Simulation summary

Calculations on Sr3Ga3Ge2NbO14 (P321) (at 300 K) with r2SCAN meta-GGA yield a lattice thermal conductivity (κ$_l$) along [100] of 1.6 W/mK, a phonon thermal conductivity along b of 1.6 W/mK and a lattice part of the thermal conductivity along c of 2.3 W/mK.